Formula  Symmetry  Method  Remark  Formation energy from the elements [eV/atom]
tetragonal AlAuTa2  P4/mmm, no. 123  PET-OMat-S (machine-learned potential)  -  -0.2
monoclinic PSb3Si2Zn2  C2, no. 5  MACE-MPA-0 (machine-learned potential)  -  0.0
Sn9C  R3m  vdW-DF3-opt1  -  0.4
rhombohedral Cd3STe3Zn  R3m, no. 160  PET-OMat-S+D3(BJ) (machine-learned potential)  -  -0.4
cubic AuCdSn  F-43m, no. 216  PBEsol  -  -0.2
monoclinic AuCuRb2Se2  C2/m, no. 12  MS2  doubtful: it includes the strain energy of another functional's geometry  -0.7
orthorhombic AlBiGa2P2  Imm2, no. 44  HSE06  doubtful: it includes the strain energy of another functional's geometry  -0.3
YAgSSe  R-3m  PBEsol  -  -1.3